First-principles data

Within r2SCAN meta-GGA, the (010) face of Fe2Hf3Si4 (C2/m, #12) (slab thickness = 3.9 Å) is found to have a calculated electronic band gap of 0.0 eV.
Within DFT-LDA, the (001) face of Pt7Ag5 (C2/m, #12) (slab thickness = 20.6 Å) is found to have a work function φ of 5.7 eV.